Computed values

Task: estimate the r2SCAN result for Sc2HfNi3 (Cmmm).
Answer: Sc 3d orbital occupancy per atom 1.9, centroid of the occupied Sc 3d PDOS (E$_F$ = 0) -2.20 eV, Hf 5d orbital occupancy per atom 3.2, centroid of the occupied Hf 5d PDOS (E$_F$ = 0) -2.77 eV, Ni 3d orbital occupancy per atom 8.8 and centroid of the occupied Ni 3d PDOS (E$_F$ = 0) -2.21 eV

Task: estimate the r²SCAN shifted to the HSE06 gap result for Rb$_2$GdGaSi$_4$O$_{12}$ (C2/c, #15).
Answer: energy at which direct absorption first reaches 1 per micrometre 6.51 eV, calculated excess of the optical onset over the energy gap 0.61 eV, energy at which direct absorption first reaches 10 per micrometre 7.78 eV, direct optical absorption coefficient α at λ = 589 nm 0.00 per μm and maximum theoretical PV efficiency for a 0.5-micrometer-thick absorber (direct absorption only) 0.0 %

Task: estimate the r2SCAN result for Nb2WCr (P4/mmm).
Answer: reflectance at 450 nm 57 %, reflectance at 550 nm 55 %, reflectance at 633 nm 56 % and reflectance at 650 nm 56 %

Task: estimate the r2SCAN result for RbKCuF$_4$ (Cmcm, #63).
Answer: magnetization 0.10 T and electron spin polarisation at ε$_F$ -100 %

Task: estimate the r2SCAN result for Ni$_7$Cu$_4$Zn (P$\bar{1}$, #2).
Answer: electric field gradient (EFG) V$_{zz}$ at zinc nuclei 1.26 ×10²¹ V/m², η$_Q$(Zn) 0.11, magnitude of e²qQ/h at the Zn site 3.72 MHz and position of the highest-frequency peak in the zinc NQR spectrum 1.11 MHz

Q: What does r2SCAN give for orthorhombic YbPdSn (remark: metallic, and in good metals electrons carry most of the heat)?
A: The K/G is 2.96, the v$_l$ is 3.49 km/s, the shear wave velocity is 1.68 km/s, the Debye velocity is 1.89 km/s, the Debye characteristic temperature is 201 K and the κ$_{min}$ is 0.49 W/m-K.

Task: estimate the r2SCAN result for CaRu$_2$Ge$_2$B (P4/mmm, #123).
Answer: elastic modulus c$_{11}$ 348 GPa, elastic modulus c$_{12}$ 96.1 GPa, elastic modulus c$_{13}$ 54.2 GPa, elastic modulus c$_{33}$ 240 GPa, elastic modulus c$_{44}$ 56.3 GPa and elastic modulus c$_{66}$ 113 GPa

Q: What does r2SCAN give for La$_3$YRu$_2$ (C2/m, #12)?
A: The D(E$_F$) is 0.64 per eV per atom.